Task: estimate the r²SCAN+rVV10 result for the reaction [C5H7O2]* + MoO2Cl2 → Cl* + [C5H7O2]MoO2Cl* at a full inhibitor layer of acetylacetone (enol) (bound by Hacac + OH* → C5H7O2* + H2O; 3.6 per nm²), less one molecule per cell, on a-Al2O3 with an OH site density of 7.2 sites/nm² (1.11 nm² cell) (remark: not checked against measurements; a surface atom is drawn up, over an unknown barrier; one patch of a glass that a learned potential made; the slab has a lower form).
Answer: ΔE_rxn (separated reactants → adsorbed products) -0.36 eV